Calculated properties

low-density amorphous InGaZnO4 (4.75 g/cm³), In atom (bonded to 5 O and 1 H; to 6 O without the defect; 2.00 Å from the defect) at an O vacancy holding two H (charge 0; as two H on metals; the missing O was bonded to 2 In, 1 Ga and 1 Zn; nearest metals Zn at 2.0 Å, Ga at 2.4 Å, In at 2.5 Å, In at 2.5 Å and Ga at 3.3 Å)
functional: LAK on r²SCAN geometries
remark: such values missed their lab check, which had only other elements; a learned potential made the glass
¹¹⁵In C_Q: -180 MHz

neutral Ne atom interacting with a neutral S atom in vacuum, lowest-lying state found, measured from the free-atom dissociation limit
functional: scalar-relativistic LDA
remark: not checked against measurements
V(r = 0.35 Å): 1049.5 eV
V(r = 0.4 Å): 762.4 eV
V(r = 0.45 Å): 576.4 eV
V(r = 0.5 Å): 448.0 eV
V(r = 0.6 Å): 260.9 eV
V(r = 0.7 Å): 147.6 eV

amorphous In-Ga-Zn oxide (In:Ga:Zn = 5:1:3), O atom (bonded to 4 In; 3.86 Å from the defect) at an O vacancy (charge +2; the missing O was bonded to 3 In and 1 Ga; nearest metals In at 2.3 Å, In at 2.3 Å, Ga at 2.5 Å, In at 2.6 Å and In at 3.4 Å)
functional: LAK on r²SCAN geometries
remark: such values missed their lab check; a learned potential made the glass
C_Q (e²qQ/h) of ¹⁷O: 2.69 MHz

a free-standing (211) film of 5 cation layers cut from antipolar orthorhombic (Pbca) ZrO2, indexed on a 10.1 × 5.3 × 5.1 Å cell, at -1.5% biaxial strain, bare
functional: r²SCAN+rVV10
remark: not checked against measurements
d_1,2 (cation layers numbered from the surface, mean of both surfaces): 3.009 Å
d_2,3 (cation layers numbered from the surface, mean of both surfaces): 3.001 Å

the gas-phase dissociative electron attachment e⁻ + Si2H5(NiPr2) → SiH2(NiPr2)⁻ + SiH3, parent molecule: (diisopropylamino)disilane
functional: B2GP-PLYP-D3(BJ)//ωB97X-D3(BJ)
remark: not checked against measurements
thermochemical threshold at 0 K: 2.11 eV

diamond cubic Si (space group Fd-3m), Be on Si's site, charge -2, Td symmetry, local vibrational mode: the only one, 3-fold degenerate
functional: RPBE at r²SCAN's lattice
harmonic mode frequency ω (64-site supercell, Brillouin zone sampled at one point): 615 cm^-1

bare W(110) slab, reaction AlMe3 → AlMe2* + Me* (AlMe3 = trimethylaluminium) at a full inhibitor layer of (dimethylamino)trimethylsilane (bound by SiMe3(NMe2) → SiC5H14N* + ½ H2; 2.0 per nm²), less one molecule per cell,, at a gas pressure of 10 Pa, in a 1.48 nm² simulation cell
functional: transition-state theory on optB88-vdW//r²SCAN+rVV10
remark: not checked against measurements; the product can fall back, so it assumes a further step that takes 1 s; with estimated vibrations
log₁₀ of the net reaction rate per surface site (s⁻¹) at 150 °C, side reactions ignored: 4.2
log₁₀ of the net reaction rate per surface site (s⁻¹) at 250 °C, side reactions ignored: 3.6
log₁₀ of the net reaction rate per surface site (s⁻¹) at 350 °C, side reactions ignored: 2.7

one S atom on freestanding O-doped porous graphene (one C₆ ring removed, O substituting for the 6 rim atoms)
functional: r²SCAN+rVV10
remark: r2SCAN+rVV10 missed the one such barrier measured
E_TS for permeation (relative to the free atom): -0.01 eV

OH-terminated amorphous SiO2 (4.1 OH nm⁻²), reaction O-[C4H12NSi]* + WF6 → O-WF5* + [C4H12NSi]F at a full inhibitor layer of bis(dimethylamino)dimethylsilane (bound by SiMe2(NMe2)2 + H* → SiC4H12N* + C2H7N; 2.1 per nm²), at a gas pressure of 10 Pa, in a 1.45 nm² simulation cell
functional: transition-state theory on rev-vdW-DF2//r²SCAN+rVV10
remark: not checked against measurements; one patch of a glass that a learned potential made; the slab has a lower form; with estimated vibrations
log₁₀ of the net reaction rate per surface site (s⁻¹) at 250 °C, side reactions ignored: -14.5
log₁₀ of the net reaction rate per surface site (s⁻¹) at 400 °C, side reactions ignored: -11.6
log₁₀ of the net reaction rate per surface site (s⁻¹) at 550 °C, side reactions ignored: -9.6

amorphous In-Ga-Zn-O (In:Ga:Zn = 1:2:1), O atom (bonded to 3 In; 3.55 Å from the defect) at an O vacancy holding one H (charge -1; as H on metal; the missing O was bonded to 1 In, 2 Ga and 1 Zn; nearest metals Ga at 1.6 Å, In at 1.8 Å, Ga at 2.1 Å, Zn at 2.6 Å and Zn at 3.6 Å)
functional: LAK on r²SCAN geometries
remark: such values missed their lab check; a learned potential made the glass; metals trap two of the electrons, and in HSE06 such forms are almost never as stable as charge +1
C_Q (e²qQ/h) of ¹⁷O: 5.40 MHz

amorphous oxide of In and Zn in the atomic ratio 1:1, O atom (bonded to 2 In and 1 Zn; 2.84 Å from the defect) at interstitial H (charge -1; as H on metal; nearest metals Zn at 1.7 Å, In at 1.8 Å, In at 3.1 Å, Zn at 3.1 Å and In at 3.3 Å)
functional: DFT (r2SCAN)
remark: not checked against measurements; a learned potential made the glass; usually not the lowest form at this charge; includes a lasting rearrangement of the glass; without the cell's charged background, about 0.2 eV higher per unit of positive charge; with the core hole its sign may differ
initial-state O 1s core-level binding energy shift relative to the O average in the defect-free film: -0.50 eV
initial-state O 1s core-level binding energy shift relative to the same atom in the defect-free structure: 0.20 eV

Ru-rich APB on (1 0 0) with R = 1/2[1 -1 1] in CsCl-type RuAl
functional: DFT (r2SCAN)
largest interstitial void radius (void center to nearest nucleus): 1.71 Å